Computed values

Q: What does LAK on r2SCAN geometries give for an O atom (bonded to 1 In and 2 Ga; 2.85 Å from the defect) at an O vacancy (charge 0; the missing O was bonded to 1 In, 2 Ga and 1 Zn; nearest metals In at 1.6 Å, Zn at 2.0 Å, Ga at 2.3 Å, Ga at 2.5 Å and Ga at 2.8 Å) in amorphous InGaZnO4 (remark: such values missed their lab check; a learned potential made the glass)?
A: The ¹⁷O NMR quadrupolar coupling parameter C_Q is 5.26 MHz.